Formula & Space group & Case & Functional & Remark & Result \\
\hline
electron attachment to an isolated AlH(NCO) molecule with dissociation into neutral AlH and the NCO⁻ anion & - & - & CCSD(T)//ωB97X-D3(BJ) & not checked against measurements & thermodynamic threshold energy at 0 K 0.20 eV \\
F-substituted a-HfO$_2$, 5.0 of the initial 6.7 OH per nm² exchanged for F & - & reaction OH(surface) + 1/2 F2(g) → F(surface) + 1/2 O2(g) + 1/2 H2(g), in-plane supercell area: 1.20 nm2 & rev-vdW-DF2//r2SCAN+rVV10 & not checked against measurements; a rebuilt layer, which a real surface needn't reach; one patch of a glass that a learned potential made & mean energy of reaction for building up this coverage from zero -0.71 eV \\
monoclinic ZrO2 & P21/c & vacancy of O next to interstitial H, charge +1, on the O site with 3 Zr at 2.05 to 2.16 Å, atom: O with 4 Zr at 2.14 to 2.33 Å, 2.4 Å from the defect & PBEsol ΔSCF on r2SCAN geometries & such values missed their lab check; the H fills the vacancy & ΔE$_B$(O 1s) relative to the same site in the perfect lattice 0.38 eV; O 1s core-level binding energy shift relative to the average over O sites in the perfect crystal 0.60 eV \\
zinc blende SiGe & #216 & vacancy on the Ge sublattice, an ordered alloy, charge -2, spin 1, about D2d symmetry, nucleus: Ge with 4 Si at 2.40 to 2.41 Å, 6.26 Å from the atom with the most spin, mean of 8 alike & DD-PBE0 on HSE06 geometries & a lower, rearranged state exists; the state is in doubt & N↑ − N↓ in the atom's Voronoi cell 0.006 electrons \\
gaseous RuF3Cl & - & name: chlorotrifluororuthenium & ωB97X-D3(BJ) & a ground state's spin is unsure & zero-point energy correction 0.213 eV; min. harmonic vib. freq. 94 cm-1; maximum harmonic wavenumber ν̃_max 710 cm-1 \\
NH$_3$* → NH$_2$* + H* on Co/Si-terminated CoSi$_2$(110) & - & - & harmonic transition-state theory on r2SCAN+rVV10//rev-vdW-DF2 & the same calculation in rev-vdW-DF2 missed its lab check on barriers & log10(k$_1$/s⁻¹), forward step, T = 200 °C 4.1; log10(k$_1$/s⁻¹), forward step, T = 300 °C 5.5; log10(k$_1$/s⁻¹), forward step, T = 400 °C 6.5; log10(k$_{rev}$/s⁻¹) at 300 °C, per site at unit coverages 1.5; log10 of the reactive uptake coefficient per gas-surface collision at T = 300 °C -0.8 \\
Al-terminated RuAl(100) surface with one Al atom at 2.8 Å depth replaced by O & - & O does not stay on-site when relaxed & rev-vdW-DF2 & this method missed its lab check on pure metals & O_Al defect formation energy with chemical potentials from gas-phase H$_2$O minus H$_2$ for O and the elemental solid for Al 4.51 eV; segregation energy E$_{seg}$ with respect to the same type of site at a depth of 5.8 Å (negative if this site is favoured) -0.23 eV \\
(0001) surface of β-Si$_3$N$_4$ bearing 6.0 NH$_2$ and 6.0 NH per square nanometer & - & band of the Hf-N stretch of N bonded to two C and Hf (mixed with the torsion of CH3 bonded to N; one mode per cell) at the reacting site after the step N-H* + HfCp(NMe2)3 → N-Hf(C5H5)(NMe2)2* + HNMe2, slab model with a cell area of 1.5 nm² & GGA-PBEsol & the product may have lower forms & mean bond length ⟨r⟩ of the stretching bonds 2.076 Å \\
[Pt(C$_3$H$_4$N$_2$)(H$_2$O)$_3$]²⁺(aq) & - & square planar, singlet, ligand bound by 1 ring N, protonated at ring N; ligand, in any protonation state: imidazole & ωB97M-V/SMD//B3LYP-D4 with no outer waters & - & HOMO level -9.559 eV; E(LUMO) (may correspond to a diffuse state) 0.291 eV; continuum solvation free energy ΔG$_{solv}$ -854.8 kJ mol⁻¹; dipole moment μ about the centre of mass 2.65 D \\
the 180° domain wall on (11-20) in wurtzite Zn0.750Cd0.250O & - & the armchair inversion boundary, one random arrangement of 240 sites & LDA on r2SCAN+rVV10 geometries & not checked against measurements & domain wall energy 190 mJ/m²; mean barrier for uniform one-step translation of the domain wall without kinks or nuclei 128 mJ/m² \\
gas-phase reaction SiH2(NH2Me) → SiH2 + MeNH2 & - & - & ωB97M(2)//PBE0-D3(BJ) & not checked against measurements & bond dissociation enthalpy at 298 K 130.7 kJ mol⁻¹ \\
sinoite (Si$_2$N$_2$O) & - & Zn-on-Si substitution, minimum-energy configuration at every charge state & HSE & not checked against measurements & (1-/2-) double acceptor level above the valence band 1.90 eV; pressure coefficient of ε(-1/-2) − E$_V$ 18 meV/GPa; ∂(E$_{CBM}$ − ε(-1/-2))/∂P 39 meV/GPa \\